Calculated properties

compound  case  functional  remark  result
gas-phase reaction Rh(CH2CHCH2)(CO)2 + HI → RhI(CO)2 + CH3CHCH2  -  CCSD(T)//ωB97X-D3(BJ)  the same calculation in ωB97M-V missed its lab check on activation energies; its basis overbinds saddles with such heavy atoms, so the barrier is probably too low  298 K enthalpy of the transition structure for elementary step 2 of 2 on the singlet PES relative to infinitely separated reactants 11.4 kJ/mol
the gas-phase ligand exchange Ir(acac)(CO)2 + BH3 → IrH(CO)2 + BH2OC(CH3)(CHC(CH3)(O))  acac: acetylacetonate  PBE0-D3(BJ)//ωB97X-D3(BJ)  not checked against measurements  298 K enthalpy of the transition structure for elementary step 1 of 2 on the singlet PES relative to infinitely separated reactants -27.0 kJ/mol
the gas-phase reaction MoO2Br2 + Si(OCH3)(OSiH3)3 → MoO(OSi(OSiH3)3)(CH3O)Br2  second reactant: a molecular model of a methoxy group; surface modeled: silica  PW6B95-D3(BJ)//ωB97X-D3(BJ)  not checked against measurements; part of the path wasn't followed, so the barrier may be higher  relative enthalpy ΔH of the singlet TS at 298 K (separated reactants as zero) 26.6 kJ/mol
gas-phase ligand exchange between TiCl4 and SiH2Cl2 to form TiHCl3 and SiHCl3  -  r2SCAN-D4//ωB97X-D3(BJ)  not checked against measurements; part of the path wasn't followed, so the barrier may be higher  relative enthalpy ΔH of the singlet TS at 298 K (separated reactants as zero) 104.1 kJ/mol
HfI3 + CH3I abstraction channel of the gas-phase HfI4 + CH3 reaction  -  PW6B95-D3(BJ)//ωB97X-D3(BJ)  the same calculation in ωB97M-V missed its lab check on activation energies; the saddle lies below the separated products; part of the path wasn't followed, so the barrier may be higher; strong spin-orbit coupling is left out  transition-state enthalpy at 298 K (relative to the separated reactants, doublet path) 45.4 kJ/mol
gas-phase silylation WH2Cp2 + SiH4 → WH2(SiH3)Cp + CpH  -  PW6B95-D3(BJ)//ωB97X-D3(BJ)  not checked against measurements; strong spin-orbit coupling is left out  298 K enthalpy of the transition structure for elementary step 1 of 2 on the singlet PES relative to infinitely separated reactants 180.1 kJ/mol
gas-phase reaction TaBr5 + N2H4 → Ta(NH2NH)Br4 + HBr  -  ωB97M-V//ωB97X-D3(BJ)  this method missed its lab check on activation energies  298 K enthalpy of the transition structure for elementary step 2 of 2 on the singlet PES relative to infinitely separated reactants -46.8 kJ/mol
gas-phase oxidative addition Ir(MeCp) + CH4 → IrH(MeCp)(CH3)  -  r2SCAN-D4//ωB97X-D3(BJ)  the same calculation in ωB97M-V missed its lab check on activation energies; DFT didn't confirm the whole path; strong spin-orbit coupling is left out  H(TS) − H(separated reactants) at 298 K for triplet step 2 of 2 -76.2 kJ/mol
the gas-phase ligand exchange Rh(CH2CHCH2)(CO)2 + Si2H6 → RhH(CO)2 + CH2CHCH2SiH2SiH3  -  PBE0-D3(BJ)//ωB97X-D3(BJ)  not checked against measurements; a lower saddle may exist  298 K enthalpy of the transition structure for elementary step 2 of 2 on the singlet PES relative to infinitely separated reactants 40.6 kJ/mol
oxo-transfer reaction Co(CO)3 + N2O → CoO(CO)3 + N2 in the gas phase  -  ωB97M-V//ωB97X-D3(BJ)  this method missed its lab check on activation energies; spin-contaminated  transition-state enthalpy at 298 K (relative to the separated reactants, doublet path, step 1 of 2) 56.5 kJ/mol
bimolecular gas-phase insertion step SiH2 + SiH4 → Si2H6  -  ωB97M-V//ωB97X-D3(BJ)  this method missed its lab check on activation energies; part of the path wasn't followed, so the barrier may be higher  relative enthalpy ΔH of the singlet TS at 298 K (separated reactants as zero) -34.7 kJ/mol
gas-phase ligand exchange between HfCl4 and SiH2Cl2 to form HfHCl3 and SiHCl3  -  r2SCAN-D4//ωB97X-D3(BJ)  not checked against measurements; a lower saddle may exist  298 K enthalpy of the transition structure for elementary step 2 of 2 on the singlet PES relative to infinitely separated reactants 116.1 kJ/mol
gas-phase ligand exchange Ru(Me-amd)2(CO)2 + Al(CH3)3 → Ru(Me-amd)(CH3)(CO)2 + Al(Me-amd)(CH3)2  Me-amd: N,N'-dimethylacetamidinate  PBE0-D3(BJ)//ωB97X-D3(BJ)  not checked against measurements  298 K enthalpy of the transition structure for elementary step 1 of 2 on the singlet PES relative to infinitely separated reactants -23.0 kJ/mol
gas-phase ligand exchange between AlH(CH3)2 and Zn(C2H5)2 to form AlH(C2H5)(CH3) and Zn(C2H5)(CH3)  -  PBE0-D3(BJ)//ωB97X-D3(BJ)  not checked against measurements; the saddle lies below the separated products; part of the path wasn't followed, so the barrier may be higher  relative enthalpy ΔH of the singlet TS at 298 K (separated reactants as zero) -49.1 kJ/mol
gas-phase oxidative addition of HCl to Ru(dmbd)(CO)2 to give RuH(dmbd)Cl(CO)2  dmbd: 2,3-dimethylbutadiene  ωB97M-V//ωB97X-D3(BJ)  this method missed its lab check on activation energies; part of the path wasn't followed, so the barrier may be higher; one step's saddle wasn't found in DFT  298 K enthalpy of the transition structure for elementary step 2 of 2 on the singlet PES relative to infinitely separated reactants -31.3 kJ/mol
gas-phase reaction NbCl5 + N2H4 → Nb(NH2NH)Cl4 + HCl  -  CCSD(T)//ωB97X-D3(BJ)  the same calculation in ωB97M-V missed its lab check on activation energies; its basis overbinds saddles with such heavy atoms, so the barrier is probably too low  298 K enthalpy of the transition structure for elementary step 2 of 2 on the singlet PES relative to infinitely separated reactants -25.2 kJ/mol